DFT results

According to r2SCAN, half-Heusler PtTiGe (-3% biaxial strain in the (110) plane) has a lowest zone-center optical phonon frequency (negative if imaginary) of 197.8 cm-1, an average electronic part of the relative permittivity of 17.27 and a n∞ (orientational average) of 4.155. According to PBEsol+D3(BJ), lithium peroxide (P4₂/mnm) (-2% biaxial strain in the (001) plane) (remark: doubtful: it relaxed to a cell whose proportions differ from the given one's by over 8%) has a strain energy of 1.097 meV atom⁻¹ and an average in-plane stress (tensile positive) of -1.054 GPa. At the LDA level, CuSrTeF (P4/nmm) shows a cell volume per atom of 19.2 A^3/atom. At the PBEsol level, wurtzite gallium(III) nitride (+1.2% uniaxial strain along [1-100]) shows a strain energy of 1.422 meV atom⁻¹ and an axial stress under uniaxial loading (tensile positive) of 3.429 GPa. According to MS1, Au₇PdCu (P312) has a cell volume per atom of 16.1 A^3/atom. According to HSE06, Ga₃PdMg₂ (Pmm2) has an E_form of -0.38 eV per atom. According to r2SCAN, GaAg₂Y₂ (Cmmm) has a calculated bandgap energy of 0.00 eV. According to HISS, SnInAu₂Sb₂ (R3m) (remark: doubtful: it relaxed to a cell whose proportions differ from the given one's by over 8%) has a density of states within about 0.2 eV of the Fermi energy of 0.301 states/eV per atom.